Calculated properties

- isolated slab with 12 metal-atom layers built from bulk ferroelectric Pca21 Hf0.5Zr0.5O2 in the (101) orientation, polar axis c, Hf and Zr in alternate planes, with 3 H2O taken up on each face and 1 × (H⁺ taken off on the positive face and H⁺ added on the negative face) per 37 Å² cell: r2SCAN+rVV10 (remark: not checked against measurements) mean d(M–O_2c) at the P⁺ surface 2.01 Å, mean Bader charge of 2-coordinate oxygen at the positively polarised face -1.28 e, mean d(M–O_3c) at the P⁺ surface 2.12 Å, mean Bader charge of 3-coordinate oxygen at the positively polarised face -1.32 e, mean bond distance to the cation for 1-coordinate OH on the positively polarised face 2.11 Å, mean Bader charge on OH bonded to 1 cation at the positive polar face -0.70 e